Ca4AuSnN2(010) surface in No. 38 (8.7 Å slab) was studied in r2SCAN+SOC, where its density of states within about 0.2 eV of the Fermi level equals 0.465 states/eV per atom. The (001) surface of Ti5Co6Ni in Immm (17.8 Å film) was studied in PBEsol, where its density of states within about 0.2 eV of the Fermi level equals 0.826 states/eV per atom. Ti3TaIn2 in No. 164 was studied in HSE06, where its density of states within about 0.2 eV of the Fermi level equals 0.533 states/eV per atom. The (100) surface of MgYSc in P4/nmm (8.4 Å film) was studied in r2SCAN, where its density of states within about 0.2 eV of the Fermi level equals 1.281 states/eV per atom.